Relaxed structures from a DFT study of Sn on Zn's site at the perfect basal screw dislocation in ZnO (P63mc)

They can include metastable forms and reference structures, such as a clean host or a free molecule. Learned potentials proposed many of the starting structures, and made any amorphous part.

The defect in the dipole's cell (O288SnZn287), relaxed in r2SCAN:
576
Lattice="16.8602 -15.5683 1.6174 16.7856 15.5684 -1.618 0 0 12.941" pbc="T T T"
Zn 10.486 8.084 -0.66
O 23.569 7.476 -0.643
Zn 23.503 5.529 -0.461
O 12.351 7.471 -0.471
Zn 21.694 8.112 -0.466
O 21.724 10.08 -0.465
Zn 12.359 10.673 -0.485
O 21.678 4.874 -0.355
Zn 12.358 5.495 -0.397
O 17.971 7.471 -0.378
Zn 16.101 8.09 -0.379
O 16.109 10.065 -0.389
Zn 17.977 10.688 -0.378
O 16.097 4.872 -0.299
Zn 17.96 5.497 -0.287
O 17.975 12.662 -0.302
Zn 16.107 13.275 -0.298
O 12.336 2.275 -0.185
Zn 21.653 2.903 -0.169
O 17.953 2.276 -0.122
Zn 16.086 2.9 -0.123
O 16.128 -0.311 0.133
Zn 17.994 0.309 0.127
O 21.744 -0.315 0.19
Zn 12.38 0.316 0.196
O 3.938 2.277 0.208
Zn 30.155 2.884 0.224
O 17.988 -2.908 0.305
Zn 16.12 -2.281 0.301
Zn 23.579 0.328 0.344
O 12.378 -2.919 0.387
Zn 21.731 -2.292 0.397
O 10.536 -0.304 0.412
O 26.292 2.231 0.436
Zn 7.716 2.86 0.458
Zn 23.608 -4.873 0.65
O 23.601 -2.889 0.6
Zn 10.528 -2.262 0.585
O 7.714 4.838 0.584
O 10.516 -5.544 0.668
Zn 26.339 5.524 0.741
O 27.352 -5.502 0.926
Zn 6.8 -4.861 0.967
O 6.797 -2.888 1.008
Zn 27.361 -2.291 1.028
Zn 9.547 5.469 1.002
O 9.543 7.45 0.956
Zn 24.501 8.122 0.979
O 24.525 4.839 1.075
Zn 13.296 8.082 1.147
O 13.303 10.058 1.127
O 29.216 -2.918 1.227
Zn 4.935 -2.276 1.227
O 27.362 -0.319 1.158
Zn 24.519 2.857 1.234
O 13.299 4.87 1.219
O 15.165 7.468 1.238
O 20.774 7.476 1.152
Zn 18.902 8.096 1.242
O 18.917 10.069 1.238
Zn 15.17 10.678 1.231
Zn 20.782 10.696 1.159
Zn 6.785 0.352 1.29
O 9.489 2.244 1.252
O 18.893 4.873 1.334
Zn 15.163 5.493 1.32
Zn 20.747 5.506 1.273
O 15.168 12.653 1.316
Zn 18.914 13.285 1.316
O 4.944 -0.305 1.433
Zn 29.21 0.294 1.411
O 20.734 2.268 1.446
Zn 13.283 2.903 1.435
O 32.967 -0.321 1.479
Zn 1.19 0.307 1.492
O 15.148 2.278 1.496
Zn 18.873 2.902 1.502
O 18.932 -0.317 1.75
Zn 15.186 0.311 1.749
O 15.212 -13.306 1.754
Zn 18.941 -12.666 1.753
O 13.325 -0.313 1.817
Zn 20.791 0.312 1.803
O 29.158 2.258 1.814
Zn 4.882 2.908 1.828
O 18.948 -10.693 1.918
Zn 15.234 -10.075 1.937
O 15.184 -2.907 1.918
Zn 18.923 -2.29 1.922
O 13.358 -10.714 2.04
Zn 20.814 -10.068 2
O 15.191 -8.104 2.003
Zn 18.939 -7.477 2.005
O 18.934 -5.502 2.001
Zn 15.192 -4.877 2.006
O 20.792 -2.91 2.013
Zn 13.317 -2.281 2
O 24.611 -0.289 1.98
Zn 9.548 0.335 2.022
O 20.805 -8.094 2.098
Zn 13.334 -7.465 2.103
O 13.321 -5.501 2.105
Zn 20.803 -4.888 2.084
O 6.714 2.249 2.053
Zn 27.315 2.872 2.064
O 9.578 -2.901 2.203
Zn 24.557 -2.27 2.21
Zn 6.762 5.464 2.206
O 9.569 -8.094 2.284
Zn 24.549 -7.492 2.289
O 24.552 -5.509 2.262
Zn 9.591 -4.871 2.292
O 27.341 4.837 2.264
O 7.734 -5.484 2.593
Zn 26.406 -4.89 2.55
O 26.39 -2.909 2.625
Zn 7.746 -2.253 2.636
O 10.502 4.855 2.622
O 23.574 7.447 2.581
Zn 10.489 8.07 2.572
Zn 23.567 5.475 2.708
Zn 12.36 10.666 2.747
O 3.996 -2.899 2.842
Zn 30.162 -2.301 2.848
Zn 26.368 0.305 2.8
Zn 12.358 5.487 2.838
O 12.354 7.462 2.764
Zn 21.713 8.096 2.771
O 16.112 10.062 2.845
O 21.725 10.07 2.774
O 7.793 -0.282 2.865
O 23.518 2.241 2.85
Zn 10.482 2.893 2.872
O 16.099 4.872 2.938
O 21.708 4.874 2.877
O 17.972 7.47 2.859
Zn 16.101 8.087 2.856
Zn 17.979 10.687 2.858
O 17.98 12.661 2.933
Zn 16.112 13.275 2.932
O 30.165 -0.327 3.015
Zn 17.962 5.497 2.954
O 2.136 -0.312 3.105
Zn 3.998 0.329 3.057
Zn 32.029 0.295 3.1
O 12.337 2.275 3.052
O 17.948 2.274 3.121
Zn 16.082 2.9 3.116
Zn 21.68 2.901 3.055
O 18.009 -13.296 3.372
Zn 16.15 -12.678 3.375
O 16.124 -0.313 3.369
O 21.749 -0.318 3.423
Zn 12.38 0.315 3.432
Zn 17.989 0.307 3.365
O 3.941 2.278 3.445
Zn 30.121 2.881 3.434
O 16.154 -10.706 3.548
Zn 18.02 -10.072 3.538
O 17.985 -2.909 3.54
Zn 16.118 -2.284 3.536
O 21.754 -10.689 3.616
O 18 -8.098 3.623
Zn 16.134 -7.477 3.622
O 16.125 -5.505 3.624
Zn 17.995 -4.883 3.617
O 12.383 -2.908 3.623
Zn 21.733 -2.294 3.627
O 10.536 -0.305 3.649
Zn 23.59 0.328 3.556
O 26.297 2.214 3.646
Zn 12.413 -10.079 3.654
O 12.381 -8.109 3.706
Zn 21.752 -7.484 3.714
O 21.748 -5.505 3.701
Zn 12.39 -4.874 3.725
Zn 7.716 2.864 3.697
O 23.599 -2.896 3.827
Zn 10.527 -2.266 3.82
O 7.714 4.843 3.823
O 23.609 -8.123 3.906
Zn 10.528 -7.465 3.911
O 10.526 -5.499 3.918
Zn 23.608 -4.878 3.877
Zn 26.37 5.47 3.87
O 27.357 -5.518 4.158
Zn 6.795 -4.85 4.216
O 6.794 -2.877 4.25
Zn 27.36 -2.301 4.238
Zn 9.549 5.472 4.241
O 9.547 7.455 4.198
Zn 24.513 8.092 4.197
O 24.543 4.829 4.313
O 27.374 -0.333 4.383
Zn 24.528 2.847 4.433
O 20.776 7.471 4.387
Zn 13.297 8.076 4.38
O 13.307 10.052 4.36
Zn 20.782 10.693 4.394
O 29.216 -2.926 4.462
Zn 4.931 -2.273 4.463
Zn 6.785 0.352 4.524
O 9.489 2.245 4.49
O 13.296 4.871 4.459
Zn 20.769 5.5 4.497
O 15.165 7.466 4.474
Zn 18.907 8.094 4.476
O 18.917 10.068 4.475
Zn 15.173 10.675 4.464
O 15.177 12.65 4.549
Zn 29.218 0.284 4.639
O 18.908 4.874 4.568
Zn 15.161 5.491 4.555
Zn 18.913 13.285 4.553
O 4.942 -0.302 4.67
O 32.977 -0.321 4.711
Zn 1.197 0.308 4.726
O 15.146 2.279 4.734
O 20.748 2.269 4.675
Zn 13.281 2.903 4.674
Zn 18.885 2.901 4.735
O 15.195 -13.304 4.985
Zn 18.944 -12.665 4.99
O 18.935 -0.318 4.984
Zn 15.186 0.312 4.986
Zn 20.795 0.313 5.031
O 29.161 2.245 5.05
O 13.325 -0.309 5.055
Zn 4.882 2.912 5.064
O 18.954 -10.693 5.153
Zn 15.217 -10.08 5.16
Zn 20.819 -10.068 5.235
O 15.193 -8.107 5.238
Zn 18.94 -7.477 5.239
O 18.933 -5.503 5.235
Zn 15.192 -4.881 5.242
O 15.184 -2.91 5.156
O 20.79 -2.912 5.244
Zn 13.32 -2.276 5.238
Zn 18.923 -2.291 5.155
O 24.612 -0.296 5.207
Zn 27.314 2.862 5.246
O 13.352 -10.719 5.256
O 20.807 -8.094 5.334
Zn 13.331 -7.481 5.325
O 13.326 -5.512 5.34
Zn 20.802 -4.891 5.316
Zn 9.55 0.335 5.258
O 6.713 2.251 5.288
O 9.574 -2.891 5.443
Zn 24.556 -2.278 5.432
Zn 6.763 5.474 5.446
O 9.58 -8.125 5.515
Zn 24.549 -7.502 5.522
O 24.548 -5.52 5.492
Zn 9.584 -4.86 5.534
O 27.347 4.824 5.461
O 7.735 -5.504 5.828
Zn 26.403 -4.911 5.773
O 26.383 -2.931 5.837
O 23.577 7.439 5.813
Zn 10.485 8.09 5.814
Zn 7.745 -2.243 5.873
O 10.503 4.858 5.86
Zn 23.581 5.466 5.918
Zn 26.373 0.307 5.989
O 12.35 7.474 6.002
Zn 21.717 8.093 6.002
O 21.727 10.067 6.01
Zn 12.373 10.651 5.983
O 3.994 -2.901 6.078
Zn 30.174 -2.304 6.072
O 7.793 -0.274 6.102
O 23.535 2.246 6.084
Zn 10.482 2.897 6.109
O 21.722 4.872 6.117
Zn 12.356 5.496 6.076
O 17.971 7.47 6.092
Zn 16.101 8.088 6.092
O 16.109 10.063 6.084
Zn 17.977 10.688 6.093
O 30.182 -0.332 6.244
O 16.097 4.87 6.172
Zn 17.957 5.496 6.178
O 17.976 12.662 6.17
Zn 16.108 13.276 6.171
O 2.134 -0.311 6.344
Zn 3.996 0.332 6.294
Zn 32.043 0.297 6.33
O 12.335 2.276 6.29
Zn 21.69 2.898 6.283
O 17.954 2.273 6.353
Zn 16.088 2.899 6.351
O 18.004 -13.295 6.605
Zn 16.142 -12.678 6.6
O 16.127 -0.313 6.605
Zn 17.993 0.305 6.6
O 21.751 -0.321 6.654
Zn 12.38 0.317 6.67
O 3.937 2.282 6.679
Zn 30.123 2.876 6.655
O 16.157 -10.707 6.77
Zn 18.021 -10.071 6.768
O 17.989 -2.908 6.777
Zn 16.12 -2.284 6.771
Zn 23.587 0.328 6.766
O 21.756 -10.684 6.855
Zn 12.416 -10.084 6.863
O 12.386 -8.114 6.944
O 18.002 -8.098 6.858
Zn 16.136 -7.477 6.852
O 16.127 -5.505 6.861
O 21.743 -5.507 6.937
Zn 17.997 -4.883 6.853
O 12.383 -2.909 6.857
Zn 21.726 -2.298 6.857
O 10.536 -0.304 6.886
O 26.311 2.207 6.886
Zn 7.715 2.865 6.931
Zn 21.75 -7.487 6.952
Zn 12.39 -4.875 6.952
O 23.592 -2.911 7.046
Zn 26.353 5.497 6.991
Zn 10.531 -7.468 7.12
Zn 23.605 -4.895 7.104
Zn 10.528 -2.265 7.058
O 7.715 4.844 7.059
O 23.612 -8.111 7.15
O 10.527 -5.502 7.154
O 27.351 -5.49 7.407
Zn 6.796 -4.851 7.442
Zn 27.391 -2.369 7.418
O 9.544 7.463 7.433
Zn 24.509 8.111 7.413
O 6.795 -2.879 7.485
O 27.415 -0.384 7.533
Zn 9.547 5.481 7.476
O 24.569 4.839 7.573
O 20.774 7.47 7.619
Zn 13.296 8.083 7.622
O 13.304 10.061 7.609
Zn 20.782 10.698 7.623
O 29.24 -2.94 7.691
Zn 4.932 -2.272 7.697
O 9.487 2.246 7.725
Zn 24.536 2.846 7.666
O 13.296 4.875 7.693
Zn 20.737 5.499 7.709
O 15.164 7.469 7.71
Zn 18.902 8.096 7.709
O 18.918 10.069 7.71
Zn 15.173 10.679 7.703
Zn 6.784 0.353 7.76
O 18.89 4.867 7.797
Zn 15.162 5.493 7.79
O 15.167 12.656 7.788
Zn 18.912 13.287 7.789
O 4.942 -0.301 7.904
Zn 29.239 0.286 7.857
O 20.76 2.263 7.906
Zn 13.283 2.907 7.908
O 32.968 -0.319 7.955
Zn 1.192 0.309 7.964
O 15.146 2.279 7.968
Zn 18.893 2.894 7.968
O 15.197 -13.304 8.22
Zn 18.939 -12.664 8.224
O 18.939 -0.317 8.219
Zn 15.186 0.311 8.22
O 13.325 -0.313 8.291
Zn 20.8 0.305 8.265
O 29.162 2.247 8.292
Zn 4.882 2.912 8.299
O 18.948 -10.691 8.39
Zn 15.236 -10.078 8.381
O 15.185 -2.907 8.392
Zn 18.926 -2.291 8.392
O 24.588 -0.331 8.437
O 13.369 -10.724 8.467
Zn 20.814 -10.068 8.473
O 15.198 -8.107 8.472
Zn 13.342 -7.465 8.543
Zn 18.939 -7.476 8.476
O 18.935 -5.5 8.472
Zn 15.195 -4.877 8.477
O 20.798 -2.907 8.485
Zn 13.318 -2.28 8.475
Zn 9.548 0.337 8.493
O 6.712 2.251 8.523
Zn 27.325 2.819 8.453
O 20.805 -8.093 8.571
O 13.325 -5.501 8.574
Zn 20.803 -4.887 8.554
O 27.405 4.9 8.601
O 9.576 -8.114 8.739
O 24.56 -5.481 8.736
O 9.577 -2.899 8.682
Zn 24.511 -2.336 8.663
Zn 6.762 5.478 8.678
Zn 24.554 -7.472 8.762
Zn 9.591 -4.868 8.772
Zn 26.412 -4.849 9.023
O 23.57 7.472 9.036
Zn 10.485 8.099 9.047
O 7.737 -5.492 9.062
O 26.403 -2.83 9.092
Zn 7.746 -2.25 9.11
Zn 26.383 -0.11 9.144
O 10.503 4.859 9.092
Zn 23.464 5.518 9.068
O 12.346 7.476 9.238
Zn 21.695 8.114 9.234
O 21.724 10.081 9.245
Zn 12.36 10.684 9.221
O 3.994 -2.897 9.312
Zn 30.165 -2.3 9.312
O 7.792 -0.28 9.337
O 23.575 2.242 9.34
Zn 10.482 2.898 9.342
O 21.673 4.855 9.335
Zn 12.355 5.499 9.31
O 17.971 7.469 9.326
Zn 16.101 8.09 9.327
O 16.11 10.065 9.319
Zn 17.977 10.689 9.328
O 16.097 4.871 9.408
Zn 17.959 5.495 9.416
O 17.974 12.663 9.404
Zn 16.107 13.278 9.406
O 30.152 -0.324 9.489
Zn 3.995 0.33 9.529
O 12.335 2.276 9.523
Zn 21.699 2.879 9.516
O 2.132 -0.31 9.579
Zn 32.025 0.299 9.57
O 17.955 2.274 9.584
Zn 16.088 2.9 9.585
O 18.001 -13.293 9.841
Zn 16.14 -12.676 9.836
O 16.129 -0.311 9.839
Zn 17.994 0.307 9.834
O 21.761 -0.312 9.892
Zn 12.38 0.319 9.904
O 3.937 2.28 9.913
Zn 30.124 2.893 9.9
O 16.144 -10.703 10.012
Zn 18.014 -10.071 10.006
O 17.99 -2.907 10.012
Zn 16.122 -2.281 10.006
Zn 23.605 0.318 10.03
O 21.755 -10.683 10.09
Zn 12.518 -10.04 10.072
O 18 -8.098 10.094
Zn 16.136 -7.476 10.089
O 16.127 -5.505 10.096
Zn 17.997 -4.882 10.089
O 12.378 -2.919 10.093
Zn 21.728 -2.29 10.103
O 10.536 -0.302 10.121
O 12.404 -8.091 10.178
Zn 21.75 -7.483 10.187
O 21.748 -5.502 10.173
Zn 12.382 -4.885 10.19
Zn 7.715 2.867 10.164
O 26.328 3.025 10.228
Zn 10.539 -7.5 10.34
O 23.599 -2.894 10.314
Zn 10.528 -2.26 10.292
O 7.714 4.844 10.29
Sn 26.354 5.184 10.3
O 23.613 -8.107 10.378
O 10.519 -5.544 10.399
Zn 23.606 -4.882 10.361
O 27.349 -5.48 10.633
Zn 6.8 -4.861 10.683
O 6.797 -2.888 10.723
Zn 9.548 5.478 10.709
O 9.545 7.46 10.663
Zn 24.487 8.07 10.666
Zn 27.371 -2.276 10.751
O 27.316 -0.221 10.819
O 24.412 4.926 10.78
O 13.3 10.068 10.833
O 29.211 -2.897 10.933
Zn 4.934 -2.275 10.932
O 13.297 4.874 10.926
O 15.162 7.471 10.944
O 20.777 7.472 10.852
Zn 13.294 8.09 10.854
Zn 18.902 8.094 10.945
O 18.916 10.068 10.944
Zn 15.17 10.682 10.937
Zn 20.777 10.703 10.862
Zn 6.784 0.354 10.993
O 9.488 2.247 10.959
Zn 24.433 2.859 10.982
O 18.894 4.872 11.035
Zn 15.162 5.496 11.025
Zn 20.748 5.501 10.959
O 15.166 12.658 11.021
Zn 18.91 13.289 11.023
O 4.943 -0.303 11.138
Zn 29.214 0.306 11.102
O 20.756 2.27 11.138
Zn 13.284 2.907 11.141
O 32.964 -0.316 11.186
Zn 1.188 0.31 11.198
O 15.147 2.278 11.201
Zn 18.888 2.9 11.2
O 15.191 -13.298 11.456
Zn 18.94 -12.664 11.458
O 13.325 -0.316 11.524
O 18.94 -0.315 11.454
Zn 15.185 0.31 11.454
Zn 20.801 0.314 11.502
O 29.184 2.267 11.535
Zn 4.881 2.91 11.533
O 18.946 -10.691 11.624
Zn 15.229 -10.078 11.631
O 15.185 -2.904 11.625
Zn 18.925 -2.288 11.629
O 13.337 -10.704 11.726
Zn 20.813 -10.067 11.707
O 15.196 -8.107 11.71
Zn 18.939 -7.477 11.711
O 18.935 -5.501 11.707
Zn 15.197 -4.873 11.712
O 20.794 -2.907 11.721
Zn 13.316 -2.284 11.708
O 24.604 -0.274 11.697
Zn 9.548 0.34 11.727
O 20.805 -8.092 11.806
Zn 13.347 -7.454 11.794
O 13.326 -5.494 11.81
Zn 20.803 -4.887 11.791
O 6.712 2.251 11.755
O 9.575 -2.9 11.912
Zn 24.547 -2.263 11.922
Zn 27.401 2.864 11.917
Zn 6.761 5.469 11.912
O 9.579 -8.316 11.965
Zn 24.551 -7.484 11.998
O 24.556 -5.499 11.974
Zn 9.586 -4.862 12.001
O 27.366 4.934 12.022
O 7.747 -5.538 12.294
Zn 26.405 -4.87 12.261
O 26.393 -2.877 12.334
Zn 7.745 -2.242 12.342
O 10.504 4.857 12.325
O 3.993 -2.894 12.547
Zn 26.338 0.302 12.538
Zn 30.164 -2.292 12.56
O 7.793 -0.276 12.571
O 23.505 2.254 12.588
Zn 10.483 2.896 12.576
O 30.147 -0.316 12.717
O 2.131 -0.309 12.812
Zn 3.996 0.327 12.763
Zn 32.023 0.293 12.807
O 18.004 -13.293 13.075
Zn 16.144 -12.677 13.072
Zn 18.014 -10.073 13.242
O 16.142 -10.704 13.251
O 21.753 -10.686 13.323
O 17.999 -8.099 13.329
Zn 16.136 -7.476 13.328
O 16.126 -5.504 13.331
Zn 17.996 -4.882 13.324
Zn 12.512 -10.035 13.372
O 12.389 -8.086 13.408
Zn 21.752 -7.482 13.422
O 21.749 -5.501 13.408
Zn 12.38 -4.886 13.427
O 23.61 -8.117 13.613
Zn 10.526 -7.504 13.613
